First-principles data

HfZrO4 in Pc, Ga on Hf's site next to a vacancy of O, on the O site with 2 Hf + 1 Zr neighbours at a mean 2.11 Å, net spin 1 μB at charge +2 and 0 μB at charge +1 / DFT (r2SCAN) (remark: one charge would lose its carrier to a band; from an extrapolated curve; such values missed their lab check) / E_rel (q = +2, from the q = +1 geometry): 0.97 eV / dimensionless Huang–Rhys coupling constant S for the defect relaxing in charge state +2 from its charge +1 geometry: 32
dissociation of adsorbed cyclo[CH2CH2CH2CHCH] into cyclo[CH2CH2CHCHCH]* and H* on Hf/N-terminated HfN(100) / optB88-vdW//rev-vdW-DF2 (remark: not checked against measurements) / reaction energy E_rxn, non-interacting separate adsorbates: -0.21 eV
the first transition state in the aqueous cleavage of the Si-N bond of SiF3-NHSi(CH3)3 (a cluster model of SiCN) by H3PO4, 3 further explicit waters, etchant at 1 mol/L, associative path; at this point: Si-O forms / B3LYP-D4/C-PCM / distance between the central Si and the leaving N: 1.675 Å / magnitude of the imaginary wavenumber: 154 cm^-1 / forming Si–O bond distance: 2.252 Å / forming bond–leaving group bond angle: 85 deg
Sn-decorated Σ7(321)/[-111] STGB in fcc-Ir, substituting for Ir, 3.62 solute atoms per nm² / PBEsol + spin-orbit coupling + Landauer transport (remark: the same calculation in r2SCAN missed its lab check on pure metals' clean boundaries; may not be converged) / solute-induced increase in specific grain boundary resistance: 0.158 fΩ m² / RA product: 0.901 fΩ m² / ⟨R⟩, average electron reflection probability: 63.3 % / conductance per area from the Landauer formula: 0.7018 ×10¹⁵ S/m²